[rev-vdW-DF2] monoclinic VZr2SSe5 (Cm): mean Zr-site bond distance (CN = 6) = 2.657 Å
[PET-MAD-S 1.6 (machine-learned potential)] tetragonal AuAl8 (I4/mmm): formation enthalpy = -0.08 eV/atom
[PBE0] monoclinic Li2SnGeSe4 (Cm): calculated minimum direct band gap = 2.890 eV
[HSE06] YFeCd5 (P4/mmm), -1.6% biaxial strain in the (110) plane (remark: not the ground state): calculated band gap = 0.00 eV
[r²SCAN] tetragonal Sn5Ge3O8 (I4mm): density = 5.933 g/cc, ⟨dNN⟩ = 2.114 Å, lattice parameter a = 7.440 Å, unit-cell parameter c = 9.499 Å, mean Sn-site bond distance (CN = 4) = 2.219 Å
[PBEsol] orthorhombic In3Ga2PSb4 (Imm2): atomic volume = 30.2 A^3/atom
[HSE06] ScRh (P4/mmm): Voigt–Reuss–Hill shear modulus = 72.11 GPa, Hill-averaged Young's modulus = 186.9 GPa, ν (Hill average) = 0.296, longitudinal wave speed cL in a polycrystal = 5.781 km/s, isotropic aggregate VS = 3.110 km/s, Debye temperature ΘD from the average sound velocity = 406.3 K; vs experimental value: ScRh (CsCl type, Pm-3m): Debye temperature = 409 K (calorimetric, extrapolated to 0 K)
[optB88-vdW] hexagonal AuPb (P63/mmc), lattice fixed to that of AuSn: elastic stiffness coefficient c13 = 76.40 GPa, elastic stiffness coefficient c33 = 130.6 GPa, elastic stiffness coefficient c44 = 34.00 GPa, ν (Hill average) = 0.411
[rev-vdW-DF2] trigonal Sn3Pt2Se10 (P-3m1), -2% (0001) biaxial strain: atomic volume = 23.5 A^3/atom
[HSE06] orthorhombic UAu2 (Cmmm), +2% (001) biaxial strain: total magnetic moment per atom = 0.00 Bohr magnetons per atom
[r²SCAN] In4AsSb3 (Pc): total energy with respect to the I-42m-ordered phase = 2.048 meV atom⁻¹
[PBEsol] Ge2SeTe, 2D sheet, uniaxial strain of +3% parallel to the shortest primitive vector: in-plane transverse strain = -1.822 %
[r²SCAN+rVV10] triclinic Zr3GeP (P-1): atomic volume = 20.0 A^3/atom
[r²SCAN] Pb2SrCaS4 (P2/m): effective mass of electrons = 0.30 mₑ
[HSE06] tetragonal Ta4RhIn (I422): average DOS within approximately ±0.2 eV of the Fermi level = 0.717 states/eV per atom
[r²SCAN+D3(BJ)] trigonal GaBiSe2Te (P3m1), +0.8% (0001) biaxial strain: lattice parameter a = 3.996 Å, unit-cell parameter c = 9.807 Å, density = 6.910 g/cc, ⟨dNN⟩ = 2.789 Å, shortest bond length from Ga to its first coordination sphere = 2.589 Å, d_max from Ga to its first coordination shell = 2.817 Å